DFT results

crystal & system & method & remark & thermodynamic charge-state transition energy (+3/+2) measured from the valence band top of amorphous In₃GaZn₂O₈ [eV] \\
\hline
copper interstitial near the heterointerface of an amorphous HfO₂ film on amorphous In₃GaZn₂O₈ & defect bonded to 4 O and 1 Zn at q = +3 and to 2 O and 1 Zn at q = +1, located in amorphous In₃GaZn₂O₈ 0.5 Å from interface 2 & HISS & one site in one model; the glass itself may hold the carrier; includes a wider rearrangement of the stack; not converged with the cell's size & 0.65 \\